Computed values

Q: What does HSE06 give for Ba2PtO2F2 (I4/mmm) (remark: doubtful)?
A: The calculated Eg (direct) is 2.210 eV.